First-principles data

We ran r2SCAN molecular dynamics on the recoil ejection of MoCl from the surface of clean Mo(110) surface after addition of 7.2 Cl/nm² (kick along the outward normal to the group MoCl as a whole with ligands that it shared with its neighbours, which has 10 Mo-Mo, 1 Mo-Cl and 2 Cl-Mo bonds to the surface and whose Mo lies 1.90 Å below the highest atom, 0.84 nm² cell at 0 K) (remark: not checked against measurements) and found that its outward kinetic energy left to the MoCl once it has escaped (estimated after a recoil of 10.42 eV) is 0.14 eV, its outward kinetic energy left to the MoCl once it has escaped (estimated after a recoil of 10.99 eV) is 0.64 eV and its outward kinetic energy left to the MoCl once it has escaped (estimated after a recoil of 11.72 eV) is 1.35 eV.